Simulation summary

Formula, Space group, System, Theory, Result
potassium sodium yttrium chloride (K2NaYCl6), R-3, -1.5% biaxial strain in the (0001) plane, PBEsol, "median optical transition energy 9.229 eV; strain energy 1.946 meV/atom; average in-plane normal stress (+ tensile, − compressive) -0.544 GPa"
titanium tantalum vanadium carbide (Ti2TaV3C4), P-3m1, at 12 GPa, HSE06, density of electronic states g(E) within roughly 0.2 eV on either side of the Fermi level 0.297 states/eV per atom; spin polarization near EF 13.05 %; maximum local spin moment 0.894 μ_B